Calculated properties

LaNi4Ga2Al (R-3m) | HISS | computed band-gap energy: 0.00 eV
RbKMoCl4Br2 (C2, monoclinic) | GGA-PBEsol | computed band-gap energy: 0.00 eV
ordered In0.5Al0.5S (Cm, monoclinic) | HSE | computed band-gap energy: 1.23 eV
Pd2AuCuSn4 (P-31m, trigonal) | r2SCAN+SOC | computed band-gap energy: 0.00 eV
CdCN2 (P63/mmc, hexagonal) | HSE | computed band-gap energy: 3.39 eV
CdGeI4 (C2/m, monoclinic), at 2 GPa | r2SCANh | computed band-gap energy: 2.57 eV
Ca2CdPSb (Cmc21), +1% uniaxial strain along [100], other dimensions held | vdW-DF3-opt2 | computed band-gap energy: 0.72 eV
Ag3HfBr7 (Cm, monoclinic) | GGA-PBEsol | computed band-gap energy: 2.26 eV
C7H3ClN2O2 (P-1, triclinic), (001) biaxial strain, ε = +2.25% | HSE06+D3 | computed band-gap energy: 3.87 eV
CdSiN2 (I-42d, tetragonal), (001) biaxial strain, ε∥ = +2.4%, ε⊥ = 0 | PBEsol+D3(BJ) | computed band-gap energy: 1.62 eV
CsMg2Hg2As3 (Pmmm, orthorhombic) | HSE | computed band-gap energy: 0.65 eV
RuAl3 (P63/mmc, hexagonal), (11-20) biaxial strain, ε = -2% | r²SCAN | computed band-gap energy: 0.00 eV
LaMoN3 (P21/m, monoclinic), (001) biaxial strain, ε = -1% | HSE | computed band-gap energy: 2.33 eV
Al3SiCP2N (Pm), Pm order with 62% unlike pairs | GGA-PBEsol | computed band-gap energy: 0.34 eV
ordered Rb2Zn0.5Cd0.5Ge0.5Sn0.5 (Cm, monoclinic) | r2SCANh | computed band-gap energy: 0.87 eV
Sn5Pb2Si3 (Imm2) | HSE | computed band-gap energy: 0.00 eV